Calculated properties

Task: estimate the PBEsol+U result for tetragonal Sr3Mg4Y in P4/mmm.
Answer: theoretical band gap 0.0 eV

Task: estimate the DFT-LDA result for orthorhombic V15Cr in Cmmm.
Answer: average DOS within approximately ±0.4 eV of the Fermi level 1.563 states/eV per atom

Q: What does r²SCAN-L give for orthorhombic RuIrCo in Pmm2?
A: The magnetic moment per atom is 0.5 Bohr magnetons per atom.

Task: estimate the PET-OMat-S (machine-learned potential) result for MgYPd in P63/mmc (remark: without LO-TO splitting).
Answer: top zone-centre optical mode 291 cm-1

Task: estimate the RPA@PBEsol result for Ni2Zn in Immm (remark: doubtful: it includes the strain energy of another functional's geometry).
Answer: formation enthalpy -0.1 eV atom⁻¹

Q: What does rVV10 give for cubic Ne (neon) in Im-3m (pressure: 2 GPa) (remark: doubtful)?
A: The reciprocal of the direction-averaged inverse hole effective mass is 3.975 m0.

Q: What does r2SCAN meta-GGA give for monoclinic TaNbO5 in Cm (applied [001]–[010] shear of +3%) (remark: doubtful: it relaxed to a cell whose proportions differ from the given one's by over 8%)?
A: The total energy per atom referenced to zero strain is 1.045 meV/atom and the τ_shear is 0.630 GPa.

Q: What does DFT-LDA give for orthorhombic Ti3Ru5Al4 in Pmm2?
A: The theoretical band gap is 0.0 eV.